Calculated properties

crystal	symmetry	system	functional	remark	result
bare Ag(111) substrate	-	ordered monolayer of the phosphonic acid C18H39O3P (R-PO(OH)2 → RPO3* + H2, R = octadecyl)	BEEF-vdW on rev-vdW-DF2 geometries	this kind of calculation missed its lab check	packing density with the lowest energy per molecule among 3.47, 3.97 and 4.63 3.47 molecules/nm²
reaction Rh(acac)(cod)* → Rh(cod)* + acac* on Rh(111) precovered with 7.6 O per nm²	-	1.57 nm² cell, acac: acetylacetonate, cod: 1,5-cyclooctadiene	RPBE//rev-vdW-DF2	the layer has a lower arrangement that the search missed; the layer rearranges into a higher form than its reference, and a lower one may exist; the search may have missed a lower arrangement of the layer	saddle-point energy with respect to the gaseous reactant 2.50 eV
tetragonal Ti2CN	I41/amd, #141	chromium on the titanium site (Cr_Ti), alloy with an ordered atomic arrangement	optB86b-vdW on r²SCAN geometries	not checked against measurements	Cr impurity formation energy, referenced to bulk Cr and bulk Ti 2.58 eV
Mg_Ni at the Σ3 (111)[1-10] STGB in CsCl-type NiAl	-	1 solute atom per 0.57 nm²	DFT-r2SCAN	not checked against measurements; the fracture surfaces are metastable	change in Griffith work of interfacial separation per solute atom (Rice-Wang, negative if embrittling), solute kept at the site where cleavage finds it -0.98 eV; change in work of separation per area, solute retained at the site exposed by cleavage -0.28 J m-2; E(solute at its as-cleaved free-surface site) − E(solute substituted in bulk NiAl) -1.30 eV
OH-terminated amorphous HfO2 (6.7 OH nm⁻²)	-	C atom (in a molecule with no bond to the surface; bonded to 3 C and Ru; one of 2 alike) of intact adsorbed Ru(EtCp)2, areal coverage of 0.84 per square nanometer	PBEsol ΔSCF on r²SCAN+rVV10 geometries	its lab check passed, but had no case like this; one small patch, and a learned potential made the glass	binding energy Eb of the carbon 1s level with respect to the vacuum level of the surface without adsorbates (calibrated to one measured line) 289.39 eV
diamond cubic Si	Fd-3m, #227	indium–selenium defect pair (In_Si–Se_Si), charge 0, spin 1/2, about C3v symmetry, nucleus: Si with 4 Si at 2.35 to 2.36 Å, 5.82 Å from the atom with the most spin, mean of 3 alike	DFT-HSE06	probably depends on the cell's size; the isotropic part lacks core polarization	isotropic hyperfine constant a(²⁹Si) -16.8 MHz; axial component b of the ²⁹Si hyperfine tensor (A∥ = a + 2b) -0.28 MHz
Sn-substituted BP (F-43m, B-site dopant fraction 3.12%, dopant concentration 1.3×10²¹ cm⁻³)	-	neutral dopants in a periodic supercell, undoped r2SCAN lattice parameters, without SOC	TASK on r²SCAN geometries	not checked against measurements	Fermi level relative to the conduction band minimum 0.283 eV
triclinic Ge4SeS3	P-1, #2	chlorine interstitial (Cl_i), alloy with an ordered atomic arrangement	r²SCAN+rVV10	-	nearest-neighbor Cl-Ge distance (charge state +1) 2.13 angstrom; nearest-neighbor Cl-Ge distance (charge state -1) 2.23 angstrom
an extra H atom in amorphous Ta50C25N25	-	mean over cells	DFT-r2SCAN	not checked against measurements; the chain of hops may not join up in DFT; a cell of the glass isn't fully settled; the settled glass's own saddles weren't calculated, which makes the barrier unsure; a learned potential made the glass	ΔZPE of the permeation activation energy, from gas-phase H2 0.09 eV; zero-point correction to the activation energy of diffusion 0.02 eV
decomposition of *CH3OH to *CH3 and *OH on PF3-modified Mo(110) (PF3 coverage 3.6 nm⁻²)	-	slab cell with a surface area of 1.12 nm²	harmonic transition-state theory on rev-vdW-DF2	this method missed its lab check on clean surfaces' barriers; any barrier to entering the layer is left out	log10 of the unblocked reaction probability per gas-surface encounter at 300 °C (no blocking by the layer) -2.0
W substituting for Ga, with H added, near the a-SiO2/a-InGaZnO4 interface	-	in the amorphous InGaZnO4, 0.3 Å away from interface 1	DFT-HSE06	one site in one model	integrated spin density in charge state 0 0.00 μB
GeSe2 in the amorphous state	-	reaction Se-Se + H2 → Se-H + H-Se of one molecule with one Se-Se bond, at one 2.31 Å bond picked for a low transition state and for a low product, with the attacked Se bonded to 1 Se and 1 Ge, and the leaving Se to 1 Se and 1 Ge at an angle of 100° to the bond	r²SCAN+rVV10	not checked against measurements; a learned potential made the glass	energy of the pre-reaction complex relative to the gas-phase molecule and the bare glass -0.10 eV
amorphous Ga-Zn oxide (Ga:Zn = 2:1)	-	defect-free, quenched sample 5	HSE06 ΔSCF on r²SCAN geometries	such values missed their lab check; a learned potential made the glass	change in the mean core-level separation Eb(O 1s) − Eb(Ga 2p) compared with the β-Ga2O3 crystal -0.07 eV; shift of the mean ΔBE (O 1s − Zn 2p) from its value in crystalline ZnO -0.08 eV
wurtzite BeO	-	nickel interstitial (Ni_i), in the lowest-energy configuration along its migration path	DFT-r2SCAN	a rival form or path lies close; not checked against measurements	P_min (q = 0), lowest principal value of the elastic dipole tensor Pij (P > 0 for expansion) 18.5 eV; P2 (q = 0), elastic dipole tensor eigenvalue with P1 ≤ P2 ≤ P3 (positive for expansion) 26.0 eV; maximum eigenvalue of the elastic dipole tensor Pij for q = 0 (positive = expansive) 28.0 eV
Ni_i in amorphous ZrSiO4	-	lowest-energy site per supercell, averaged over supercells	HSE06 on r²SCAN geometries	not checked against measurements; a learned potential made the glass	E(+2/+1) - E_VBM 3.42 eV; E(+1/0) - E_VBM 4.42 eV
solid Zn(C12H28NP2Te2)2 (C12H28NP2Te2 has SMILES CC(C)P(=[Te])(N=P([Te-])(C(C)C)C(C)C)C(C)C)	-	molecular crystal, space group P21/c, Z = 4 in the primitive cell	rev-vdW-DF2	-	volumetric mass density 1.921 g cm⁻³; lattice parameter along the unique axis 15.698 angstrom
wurtzite GaN	P63mc	Mn on Ga's site next to interstitial H, charge +1, spin 2, about Cs symmetry, nucleus: Ga with 4 N at 1.91 to 1.99 Å and 1 Mn at 2.72 Å, 2.72 Å from the atom with the most spin, mean of 2 alike	DFT-HSE06	-	⁶⁹Ga nuclear quadrupole coupling eQV_zz/h -20.7 MHz; asymmetry of the EFG tensor 0.86; local spin population from Voronoi analysis 0.005 electrons; local s-channel spin population (PAW-sphere projection) 0.001 electrons; d-projected spin magnetization within the atom's PAW sphere 0.004 electrons
the reaction IrCp(CO)2* → Ir(CO)2* + (Cp)* on Ir(100)	-	-	harmonic transition-state theory on RPBE//rev-vdW-DF2	an adsorbate's ring lies on the surface, and has nearly left its metal; it probably has a faster way to split	log₁₀ of the forward rate constant kf (s⁻¹) at 200 °C 6.9; log₁₀ of the forward rate constant kf (s⁻¹) at 300 °C 8.0; log₁₀ of the forward rate constant kf (s⁻¹) at 400 °C 8.8
InGaAs2	-	In primary knock-on atom (PKA), CuAu-ordered ZB, knock-on atom with 4 As neighbours, 144-atom box at 0 K, near-[001] recoil (≈3° off), 50° off the nearest bond, undeflected path passing 2.0 Å from the As atom 1.7 Å ahead, single 18.8 eV recoil run	DFT-r2SCAN	not checked against measurements	stored energy E_stored of the displacement damage after structural relaxation 5.24 eV
Ru on Hf's site in amorphous Hf41Si11N48	-	mean over sites	RPBE on r²SCAN geometries	not checked against measurements; a learned potential made the glass; some hops don't start from their lowest state; the electronic state varies in some hops; sites were chosen for an easy hop of the host's atom	vacancy-assisted diffusion activation energy measured from the Hf self-diffusion value (difference of migration barriers, less the binding to the vacancy) -0.27 eV
AlAs (F-43m) at a substitutional Si doping level of 3.4×10²⁰ cm⁻³ (Al-site dopant fraction x = 1.56%)	-	neutral dopants in a periodic supercell, undoped r2SCAN lattice parameters, without SOC	TASK on r²SCAN geometries	not checked against measurements	Fermi velocity relative to that of the undoped band, corrected for supercell zone folding 0.93; Fermi-surface spectral weight of the unfolded band 88 %; contribution of silicon orbitals to the band on the Fermi surface (FS) 8.4 %; percentage contribution of the replaced atom to the undoped band at the Fermi level 0.9 %
amorphous In-Zn mixed oxide with a molar In-to-Zn ratio of 1:2	-	O atom (bonded to 3 In and 2 Zn; 3.19 Å from the defect) at an O vacancy (charge +2; the missing O was bonded to 2 In and 1 Zn; nearest metals In at 2.1 Å, Zn at 2.2 Å, In at 2.3 Å, Zn at 2.6 Å and Zn at 3.2 Å)	DFT-r2SCAN	such values missed their lab check; a learned potential made the glass	¹⁷O quadrupolar coupling constant C_Q -3.31 MHz; asymmetry ηQ of the quadrupole coupling tensor 0.21
amorphous Ga-Zn mixed oxide with a molar Ga-to-Zn ratio of 1:5	-	O atom (bonded to 2 Ga and 2 Zn; to 2 Ga and 1 Zn without the defect; 2.33 Å from the defect) at an O vacancy holding two H (charge +2; as one H on metal and a hydroxyl; the missing O was bonded to 1 Ga and 3 Zn; nearest metals Ga at 1.8 Å, Zn at 1.9 Å, Zn at 2.5 Å, Ga at 3.2 Å and Zn at 3.2 Å)	LAK on r²SCAN geometries	such values missed their lab check; a learned potential made the glass	¹⁷O quadrupolar coupling constant C_Q -3.58 MHz
Cl on O's site in a stack of monoclinic HfO2(010) between Mo(110) electrodes	-	9.9 Å from the electrode's outer plane at interface 1, in the monoclinic HfO2, at a site bonded to 3 Hf, 9.4×10¹³ per cm²	DFT-r2SCAN	one site in one model; not checked against measurements	defect formation energy, EF set by the metal electrode, μ from the total energies of the Cl2 and O2 molecules 5.20 eV